{"compound": "HgZnS2", "space_group": "P3m1", "method": "MACE-MPA-0 (machine-learned potential)", "softest optical mode frequency at q = 0 (negative if unstable) [cm⁻¹]": 46.24}
{"compound": "Mg7Ti", "space_group": "P-6m2", "system": "-0.75% biaxial strain in the (0001) plane", "method": "EAM (force field)", "energy difference ΔE with respect to the unstrained lattice [meV per atom]": 0.778, "average in-plane normal stress (+ tensile, − compressive) [GPa]": -0.784}
{"compound": "KB2C6", "space_group": "Amm2", "method": "PET-OMat-S (machine-learned potential)", "ΔEf [eV atom⁻¹]": -0.08}
{"compound": "Cd3S2Te", "space_group": "P-3m1", "method": "LDA", "remark": "without LO-TO splitting", "highest optical phonon frequency at Γ [cm⁻¹]": 244}
{"compound": "Rb2InCuCl6", "space_group": "Fm-3m", "system": "+2.4% biaxial strain in the (001) plane", "method": "PBEsol", "energy difference ΔE with respect to the unstrained lattice [meV per atom]": 0.680, "average in-plane normal stress (+ tensile, − compressive) [GPa]": 0.397}
{"compound": "Pb3HfSn2O9", "space_group": "Cmmm", "method": "PBE", "me* [m_0]": 0.37}
{"compound": "GaBP2", "space_group": "R3m", "method": "PBE", "hole eff. mass (directional harmonic avg.) [m_0]": 0.275, "isotropic shear modulus μ (Hill approximation) [GPa]": 75.89, "Young's modulus (Voigt–Reuss–Hill average) [GPa]": 183.0, "C11 [GPa]": 200.4, "C12 [GPa]": 46.87}
{"compound": "Tl2ClI", "space_group": "P4/mmm", "method": "MACE-MPA-0 (machine-learned potential)", "K0 [GPa]": 15}
{"compound": "TiCoNi2Al2", "space_group": "P3m1", "system": "+2% biaxial strain in the (0001) plane", "method": "LDA (VWN)", "average DOS within approximately ±0.2 eV of the Fermi level [states/eV per atom]": 0.829}
{"compound": "GaAlBi2", "space_group": "P3m1", "system": "+3% biaxial strain in the (0001) plane", "method": "PBE", "average DOS within approximately ±0.2 eV of the Fermi level [states/eV per atom]": 0.064}
{"compound": "GeSi2", "space_group": "Imma", "system": "at 4.5 GPa", "method": "PBEsol", "unit-cell parameter a [Å]": 3.841, "b-axis length [Å]": 11.52, "c [Å]": 5.428, "theoretical density [g/cm^3]": 3.561, "mean nearest-neighbour (NN) spacing [Å]": 2.335, "shortest bond length from Si to its first coordination sphere [Å]": 2.318}
{"compound": "TaNb2N3", "space_group": "C2/m", "system": "at 7.5 GPa", "method": "revPBE", "average volume per atom [Å^3/atom]": 10.8}
{"compound": "In2Ga2AlP5", "space_group": "Cm", "method": "PBEsol", "remark": "doubtful", "me* [m_0]": 0.11}
{"compound": "Mg5In2", "space_group": "C2/m", "system": "+3% biaxial strain in the (100) plane, other dimensions held", "method": "PET-MAD-S 1.6 (machine-learned potential)", "remark": "doubtful", "energy difference ΔE with respect to the unstrained lattice [meV per atom]": 12.55, "average in-plane normal stress (+ tensile, − compressive) [GPa]": 2.734}
{"compound": "CaGeSn2O6", "space_group": "P4/mmm", "method": "r2SCAN", "remark": "doubtful", "hole eff. mass (directional harmonic avg.) [m_0]": 1.187}
{"compound": "TiNbGe2", "space_group": "Amm2", "system": "+1.5% biaxial strain in the (100) plane, other dimensions held", "method": "r2SCAN+SOC", "DOS(EF) [states/eV per atom]": 0.438, "Fermi-surface average of vF [10⁵ m/s]": 5.897}